{"formula": "AlB2N3", "sg": "#189", "xc": "r2SCAN+D4", "formation energy [eV/atom]": -1.15}
{"formula": "2H-MoS2", "sg": "P63/mmc", "observed": "density = 4.9982 g/cm³ (molybdenite, 299 K, X-ray diffraction)", "xc": "r2SCAN+D4", "crystallographic density Dx [g/cc]": 4.88, "energy relative to the most stable decomposition products [meV/atom]": -256}
{"formula": "Lu2BeO4", "sg": "#62", "xc": "r²SCAN", "net magnetic moment μ [μ_B/atom]": 0.00}
{"formula": "SrCu", "sg": "R-3m", "xc": "r2SCAN+rVV10", "crystallographic density Dx [g/cc]": 4.11, "energy relative to the most stable decomposition products [meV/atom]": -26, "cohesive energy [eV/atom]": 3.08, "density of states at the Fermi level [per eV per atom]": 0.51}
{"formula": "Li3Te2", "sg": "P4/nmm", "case": "(001) surface", "xc": "r²SCAN", "work function Φ [eV]": 6.51}
{"formula": "Y2MgTe4", "sg": "#227", "xc": "r²SCAN", "crystallographic density Dx [g/cc]": 4.80, "energy relative to the most stable decomposition products [meV/atom]": 9, "cohesive energy [eV/atom]": 4.23}
{"formula": "fluorite-type SrCl2", "sg": "#225", "observed": "density = 3.052 g/cm³ (fluorite, 300 K, X-ray), cohesive energy = 295.2 kcal/mol, or 4.267 eV per atom", "xc": "r2SCAN+rVV10", "crystallographic density Dx [g/cc]": 3.14, "energy relative to the most stable decomposition products [meV/atom]": 9, "cohesive energy [eV/atom]": 4.45}
{"formula": "Rb3TlCl4", "sg": "#229", "xc": "r2SCAN+rVV10", "EST (hole) [eV]": 0.46, "separation between the STH level and the top of the valence band [eV]": 1.92}
{"formula": "ZnO doped to 10^20 cm⁻³ with lithium, grown at 1300 °C in 10^0 bar of hydrogen with the anion chemical potential a fraction 1 of the way from the anion-poor to the anion-rich limit, and subsequently annealed at 1100 °C", "xc": "VASP (PBEsol with hybrid band edges)", "remark": "hydrogen from H2 or its compound with the anion, whichever gives it the lower chemical potential", "acceptor ionization energy [eV]": 0.400}
{"formula": "copper containing trace thallium at 250 °C under an applied −1.5 GPa", "xc": "Our DFT code (LDA)", "remark": "positive pressure is hydrostatic tension", "vacancy–solute binding energy [eV]": 0.492, "relaxation volume per solute atom [Å^3]": 11.8, "Q (impurity diffusion) [eV]": 1.80, "log base 10 of the solute diffusivity in square centimeters per second": -19.42}
{"formula": "AcPdN", "sg": "#131", "xc": "r²SCAN", "crystallographic density Dx [g/cc]": 9.69, "energy relative to the most stable decomposition products [meV/atom]": 137, "cohesive energy [eV/atom]": 5.02, "density of states at the Fermi level [per eV per atom]": 0.12}
{"formula": "TlVO2(SeO3)", "sg": "Pna21", "xc": "r²SCAN", "calculated minimum vertical gap between the valence and conduction bands [eV]": 2.60}
{"formula": "Pt2TlSb", "sg": "#187", "xc": "r2SCAN+rVV10", "crystallographic density Dx [g/cc]": 14.36, "energy relative to the most stable decomposition products [meV/atom]": 29, "cohesive energy [eV/atom]": 4.66, "density of states at the Fermi level [per eV per atom]": 0.40}
{"formula": "CaLuPd2", "sg": "Fm-3m", "case": "(331) surface", "xc": "GGA-PBE", "γ_surf [J m-2]": 0.90}
{"formula": "BaGaGeH", "sg": "#156", "xc": "r2SCAN+rVV10", "net magnetic moment μ [μ_B/atom]": 0.00}
{"formula": "MgTe:Li (N_Li = 10^17.65 cm⁻³, T_growth = 425 °C, anion share = 1)", "xc": "Our DFT code (r2SCAN)", "remark": "in holes, at the solubility limit", "log10 of the maximum achievable doping in cm⁻³": 15.25}